Simulation summary

rhombohedral BiSbTe$_3$ (R3m), nanosheet, 2-layer by HSE06+D3(BJ) (remark: doubtful) → VBM depth below vacuum 5.1 eV
wurtzite cadmium telluride(11$\bar{2}$0) surface, d$_{slab}$ = 9.2 Å by DFT (PBEsol) → VBM depth below vacuum 5.4 eV [measured: CdTe (F-43m): ionisation energy = 5.8 eV]
monoclinic MoWSe$_4$ (C2/m), nanosheet, layer count 1 by r2SCAN+D3(BJ) → VBM depth below vacuum 5.4 eV
trigonal AlGa$_2$P$_3$(11$\bar{2}$0) surface (P3m1), d$_{slab}$ = 5.8 Å by HSE06@PBE → VBM depth below vacuum 6.0 eV
orthorhombic BiSrO$_2$Cl(100) surface (Cmcm), d$_{slab}$ = 5.7 Å by r2SCAN+D3(BJ) → VBM depth below vacuum 6.4 eV
GeCrTe$_3$, nanosheet by DFT (PBE) → VBM depth below vacuum 5.0 eV
argutite (germanium dioxide), (101) face, d$_{slab}$ = 4.8 Å by DFT-LDA → VBM depth below vacuum 8.5 eV
rhombohedral SnPbSTe(11$\bar{2}$0) surface (R3m), d$_{slab}$ = 6.5 Å by HSE06 hybrid DFT → VBM depth below vacuum 4.6 eV
tetragonal Pb$_3$CdO$_4$ (P4mm), nanosheet, layer count 1 by PBE0@PBE (remark: doubtful) → VBM depth below vacuum 5.5 eV
orthorhombic SnGeSSe (Pmc2$_1$), nanosheet, layer count 1 by HSE06@PBE (remark: doubtful) → VBM depth below vacuum 5.2 eV
GeSiO4 (Pmn21), (100) surface, 8.4 Å film by DFT (PBEsol) → VBM depth below vacuum 6.9 eV
orthorhombic In$_5$P$_2$As$_2$Sb(100) surface (Imm2), d$_{slab}$ = 6.6 Å by DFT (PBE) → VBM depth below vacuum 5.0 eV